crystal  symmetry  system  measured  theory  remark  largest atomic spin magnetic moment [Bohr magnetons]
monoclinic ordered Ge0.5Si2.5N4  Pm, #6  O dopant on a N site (site 3 of 8), substituted fraction x = 1/16  -  PBE+D3(BJ)  -  0.385
NaInSe2  R-3m  Ti substituting for In, 14.3% Ti  -  LDA  -  0.660
monoclinic O7ScSi2Y  C2, #5  N dopant on an O site (site 4 of 4), dopant: N, 7.14%  -  PBEsol  doubtful  0.521
monoclinic FeLa2O2S2  C2/m, #12  -  -  PBEsol  -  3.348
Br4Co3CrS4  -  ultrathin sheet  -  r2SCAN  -  2.936
hexagonal FeNi(11-20)  P-6m2, #187  thickness t = 4.9 Å  -  PBEsol  -  2.933
monoclinic FeH4MnO4  P2/m, #10  ultrathin sheet, 1 ML  -  PW91  not the ground state  4.428
alpha-Gd(0001)  -  thickness t = 8.5 Å  -  PBE  -  7.271
VFeBr6  R3  -  -  HSE06  not the ground state  4.019
KMnP  P4/nmm  (100) surface, 5.7 Å film  -  PBE  not the ground state  2.767
monoclinic HfO4V  P21, #4  -  -  PBE+U  -  1.060
rhombohedral CrNaSe2(11-20)  R-3m, #166  thickness t = 7.4 Å  -  r2SCAN  -  3.023
hexagonal N2TaV(11-20)  P-6m2, #187  thickness t = 8.5 Å  -  PBEsol  doubtful  0.650
orthorhombic CoKO2  Cmme, #67  -  -  BLYP  -  2.512
rhombohedral Cl3Cr  -  ultrathin sheet, 1 ML  -  LAK  -  2.945
vacancy-ordered double perovskite Cl6Cs2Sn  Fm-3m, #225  neutral Cl vacancy defect, cell size N_atoms = 36  -  AM05  -  0.355
rhombohedral Mg3O6Te  R-3, #148  N dopant on an O site (site 1 of 2), substituted fraction x = 1/24  -  PBEsol  doubtful  0.561
wolframite-type MnMoO4(001)  -  thickness t = 9.9 Å  -  LDA+U  not the ground state  4.536
tetragonal CoNa5O2S  P4/mmm, #123  -  -  LDA  -  1.754
trigonal ordered Mg0.5Zn0.5Se  P3m1, #156  neutral native Mg interstitial, cell size N_atoms = 36  -  PBE  -  0.000
cubic AlMnRuTa  F-43m, #216  Cu dopant on a Mn site, dopant: Cu, 12.5%  -  LDA  -  0.296
MnSeO3  Pnma  (100) surface, 12.0 Å film  -  r2SCAN  not the ground state  4.572
monoclinic Al6As7Ga  Cm, #8  neutral As vacancy defect (site 6 of 7), cell size N_atoms = 42  -  PBE+D4  -  0.313
rhombohedral Al3O6Ti  R3, #146  -  -  rVV10  -  0.858
scheelite-type BaO4W  -  neutral Cu interstitial defect, cell size N_atoms = 24  -  PBE  -  0.120
rhombohedral Al6GaO12V  R3, #146  -  -  SCAN  -  1.822
2H-MoSe2  -  neutral Mo-on-Se antisite defect, (0001)-oriented, in-plane biaxial strain of +3.6%, supercell size 24 atoms  -  LDA  -  1.699
monoclinic NbS6SnV  Cm, #8  -  -  HSE03  -  1.453
B2 CoFe  -  -  ordered moment 2.8 μB (for Fe, ordered alloy, approximate, neutron diffraction and magnetization)  PBEsol  -  2.757
spinel CdCr2Se4  Fd-3m  -  -  PBEsol  -  2.820
monoclinic HfO8Ti2V  Pm, #6  -  -  PBEsol+U  -  0.999
cubic Cl8MnNa6  Fm-3m, #225  -  -  r2SCAN+rVV10  -  4.466